Simulation summary

compound, case, method, remark, result
hydroxyl-terminated α-Al₂O₃(0001) (15.3 μ-OH/nm²), "band of the Al-O stretch of OH bonded to two Al (mixed with the motion of the slab's own bonds; 3 modes per cell) at the reacting site after the step O-H* + HfCl4 → O-HfCl3* + HCl, cell covering 1.4 square nanometres", rev-vdW-DF2, the product may have lower forms, bond length averaged over the stretching bonds 1.811 Å
bare (0001)-oriented Ru, "band of the Ru-Mo stretch of Mo bonded to five F and three Ru (mixed with the skeletal bend at Mo bonded to five F and three Ru; motion of the slab's own bonds; one mode per cell) at the reacting site after the step MoF6 → MoF5* + F*, cell covering 1.0 square nanometres", r2SCAN+rVV10, the product may have lower forms, bond length averaged over the stretching bonds 2.263 Å; Cartesian interatomic force constant along the bond 12.1 eV/Å²; contrib. of named motion to band 27 %
clean (100) face of silicon with p(2×2)-ordered buckled dimers, "band of the symmetric C-H stretch of CH2 bonded to C and N (the lower in wavenumber of 2 such; one mode per cell) at the reacting site after the step Hf(NEtMe)4 → Hf(NEtMe)3* + NEtMe*, cell covering 1.2 square nanometres", rev-vdW-DF2, the product may have lower forms, bond length averaged over the stretching bonds 1.114 Å
α-cristobalite SiO2(101) with 4.9 single silanols per nm², "band of the Si-O stretch of OH bonded to Hf and Si (mixed with the motion of the slab's own bonds; one mode per cell) at the reacting site after the step Hf-O-H* + SiCl4 → Hf-O-SiCl3* + HCl (earlier: HfCl4 binds at O-H and loses Cl as HCl, then H2O replaces the grafted group's Cl with OH, releasing HCl (three times)), 1.6 nm² cell", DFT-PBEsol, the product may have lower forms, bond length averaged over the stretching bonds 1.683 Å
β-phase Si₃N₄ (0001) surface with areal densities of 6.0 NH₂/nm² and 6.0 NH/nm², "band of the antisymmetric Si-N stretch of NH bonded to two Si (mixed with the bend of NH bonded to two Si; motion of the slab's own bonds; 9 modes per cell), cell covering 1.5 square nanometres", DFT-PBEsol, -, bond length averaged over the stretching bonds 1.718 Å
"hydroxylated monoclinic HfO2(-111), with 2.3 terminal OH and 2.3 bridging OH per nm²", "band of the N-H stretch of NH bonded to C and Hf (one mode per cell) at the reacting site after the step OH* + aniline → NHPh* + H2O, 1.3 nm² cell", r2SCAN+rVV10, the product may have lower forms, bond length averaged over the stretching bonds 1.015 Å; Cartesian interatomic force constant along the bond 40.6 eV/Å²
otherwise H-terminated Ge(110), "band of the Ge-H stretch of GeH bonded to three Ge (3 modes per cell) at the reacting site after the step H2S(g) → SH* + H* (at two bonded surface atoms (bare Ge and bare Ge)), cell covering 1.4 square nanometres", r2SCAN+rVV10, the product may have lower forms, bond length averaged over the stretching bonds 1.542 Å; Cartesian interatomic force constant along the bond 14.9 eV/Å²